DFT results

compound & symmetry & case & functional & result \\
\hline
Ti2NbAlB8 & P6/mmm & - & r2SCAN meta-GGA & shear modulus 193 GPa; modulus of elasticity in tension 459 GPa \\
Sc6Rh5 & Immm & - & r2SCAN meta-GGA & enthalpy of formation -0.95 eV atom⁻¹ \\
CePd7Au4 & P-1 & (001) surface & RPBE & specific surface energy 0.64 J/m2 \\
Sr$_{2}$FeAlO$_{6}$ & P4/mmm, no. 123 & - & r2SCAN meta-GGA & net spin moment 0.37 μB per atom \\
Tb$_{3}$Au$_{3}$Ga$_{8}$ & Immm, no. 71 & - & r2SCAN meta-GGA & enthalpy of formation -0.62 eV atom⁻¹ \\
AgZn$_{2}$BO$_{4}$ & I$\bar{4}$2m, no. 121 & - & HSEsol & calculated E$_{g}$ 2.07 eV \\
Ti32ON32 & P-43m & no spin & r2SCAN meta-GGA & enthalpy of formation -1.89 eV atom⁻¹ \\
Ti$_{3}$Co$_{4}$Ga(11$\bar{2}$0) surface & R$\bar{3}$m, no. 166 & slab: large & RPBE & adsorption energy of atomic chlorine at the GGA-RPBE level -1.99 eV; energy of adsorption of OH (GGA-RPBE) -1.48 eV; E$_{ads}$(Cl) − E$_{ads}$(OH) (RPBE) -0.513 eV \\
hexagonal barium aluminate(10$\bar{1}$0) surface & P6$_{3}$, no. 173 & - & r2SCAN meta-GGA & specific surface energy 1.61 J/m2 \\
cadmium diphosphide & Pna2$_{1}$, no. 33 & - & r²SCAN+rVV10 & net spin moment 0.00 μB per atom \\
Mg2TaIr3 & Cmmm & - & r2SCAN meta-GGA & elongation of the equilibrium crystal shape 1.03; ECS flatness 1.06; Wulff-shape surface energy Σγ_hkl A$_{hkl}$/ΣA_hkl 2.20 J/m2; formation energy ΔE$_{f}$ for a 5 nm crystallite -0.383 eV atom⁻¹; equilibrium morphology sphericity 0.94 \\
CdSiAsP & I2$_{1}$2$_{1}$2$_{1}$, no. 24 & - & r2SCAN meta-GGA & enthalpy of formation -0.24 eV atom⁻¹ \\